Calculated properties

[LDA] chalcopyrite-type CuPN2: CBM effective mass = 0.43 m_0
[r2SCAN] trigonal Ca2ZnO3 (calcium zinc oxide) (P-3m1): mean atomic volume = 12.3 Å3/atom
[r2SCAN] orthorhombic Ca2Co4B4ON (Cmmm): a-axis length = 4.879 angstrom, unit cell dimension b = 10.32 angstrom, c-axis length = 4.878 angstrom, density ρ = 5.263 g/cm³, average nearest-neighbor distance = 1.828 angstrom, minimum distance from O to its nearest neighbors = 1.563 angstrom
[PET-OMAD-S (machine-learned potential)] orthorhombic TiNbGe (titanium niobium germanide) (Pmmn): isotropic shear modulus μ (Hill approximation) = 55.51 GPa, Hill-averaged Young's modulus = 147.2 GPa, Poisson's ratio (Voigt–Reuss–Hill average) = 0.326, polycrystalline longitudinal sound velocity = 5.492 km s⁻¹, polycrystalline transverse sound velocity = 2.788 km s⁻¹, Debye temperature from elastic constants = 365.1 K
[HSE06] orthorhombic CsAg2F3 (cesium silver fluoride) (Immm): lowest optical phonon frequency at Γ (imaginary shown as negative) = 39.49 cm^-1
[PET-OMat-S (machine-learned potential)] tetragonal CsMg4P3 (cesium magnesium phosphide) (P4/mmm): ΔHf = -0.67 eV per atom
[SCAN] trigonal Ti3Si5C8 (P3m1): theoretical minimum direct band gap = 0.907 eV
[PBEsol+D3] trigonal SrTlO6I (P312): lowest optical phonon frequency at Γ (imaginary shown as negative) = 44.58 cm^-1
[SevenNet-0 (machine-learned potential)] tetragonal In2AsN (P4/mmm): highest Γ-point phonon frequency of the simulation cell = 228.6 cm^-1
[HSE06] orthorhombic RuIr5 intermetallic (Cmmm): lowest optical phonon frequency at Γ (imaginary shown as negative) = 130.9 cm^-1
[r2SCAN] BeZn5Se6 (P3m1): mean atomic volume = 21.8 Å3/atom
[r2SCAN] tetragonal Li2CdI4 (lithium cadmium iodide) (I-42m): lowest optical phonon frequency at Γ (imaginary shown as negative) = 39.71 cm^-1
[DD-PBE0] orthorhombic BiGaTe3 (bismuth gallium telluride) (Cmc21): theoretical minimum direct band gap = 1.330 eV
[PBEsol] orthorhombic Cd4S3Te (Cmmm): isotropic shear modulus μ (Hill approximation) = 31.78 GPa, Hill-averaged Young's modulus = 83.47 GPa, Poisson's ratio (Voigt–Reuss–Hill average) = 0.313, polycrystalline longitudinal sound velocity = 4.239 km s⁻¹, polycrystalline transverse sound velocity = 2.211 km s⁻¹, Debye temperature from elastic constants = 264.8 K
[BEEF-vdW] NaInTe2 (P-3m1): Debye temperature from elastic constants = 161.2 K
[SevenNet-0+D3(BJ) (machine-learned potential)] RbTaO3 (Cmmm): bulk elastic modulus = 140 GPa
[MACE-MPA-0 (machine-learned potential)] tetragonal Mg2YIr2 intermetallic (I4/mmm): C44 = 7.60 GPa, Poisson's ratio (Voigt–Reuss–Hill average) = 0.408
[PET-OMAD-S (machine-learned potential)] tetragonal Hf2InAlC (hafnium indium aluminum carbide) (P4/mmm): bulk elastic modulus = 139 GPa
[PBEsol] trigonal Cd2Hg2STe3 (P3m1): mean atomic volume = 31.9 Å3/atom
[PBEsol] rhombohedral Sr2RuGa intermetallic (R3m), under biaxial strain of -0.75% in the (0001) plane: mean atomic volume = 31.5 Å3/atom
[PET-OMat-S (machine-learned potential)] Cd3Zn2Se2Te3 (Imm2), +2% biaxial strain in the (010) plane (remark: without LO-TO splitting): top zone-centre optical mode = 184 cm^-1
[HISS] orthorhombic Hf2ZrGa3 intermetallic (Cmmm), under biaxial strain of +0.75% in the (001) plane: DOS within ~0.2 eV of EF = 0.492 states/eV per atom, total energy per atom referenced to zero strain = 1.550 meV per atom, average of the two in-plane principal stresses (tension taken as positive) = 1.609 GPa
[PET-OMat-S (machine-learned potential)] Sr3FeCu2O6 (C2/m): bulk elastic modulus = 101 GPa
[PBEsol] tetragonal Ba2P (barium phosphide) (I41/amd): C33 = 18.25 GPa, C44 = 8.09 GPa, Drude plasma energy ħω_p averaged over directions = 2.137 eV, ωp (basal plane) = 2.271 eV, c-axis unscreened plasma energy = 1.842 eV, mean ρ0 × λ over crystal directions = 38.05 10⁻¹⁶ Ω m²
[PBEsol] LaCuAl3 (I4mm): phonon resistivity ρph perpendicular to c at T = 300 K = 11.67 μΩ-cm, phonon-limited resistivity along the c axis at 300 K = 17.70 μΩ-cm, electron-phonon coupling constant λ = 0.205, electron mean free path (EMFP) at 300 K = 16.76 nm
[r2SCAN] orthorhombic Ba2MgCd3Ge4 (barium magnesium cadmium germanide) (C222): ΔHf = -0.46 eV per atom
[PBEsol] orthorhombic Fr2CuAgO4 (francium copper silver oxide) (Amm2), +3% [100] uniaxial strain: lowest optical phonon frequency at Γ (imaginary shown as negative) = 41.61 cm^-1
[PBEsol] cubic KRbNaInF6 (F-43m): average electronic part of the relative permittivity = 2.128, mean long-wavelength refractive index = 1.459, birefringence Δn (ne − no) = 0.000
[PET-OMat-S (machine-learned potential)] NiRhPt4Al6 (I4/mmm): lowest optical phonon frequency at Γ (imaginary shown as negative) = 44.17 cm^-1
[r2SCAN] monoclinic Ba2CaO3 (barium calcium oxide) (C2/c), shear strain of +1.2% between the [001] and [010] directions: theoretical minimum direct band gap = 3.724 eV
[PBEsol] orthorhombic PtSi2 (platinum silicide) (Cmce): mean atomic volume = 15.4 Å3/atom
[PBEsol] KInO2 (R-3m): static k value = 10.6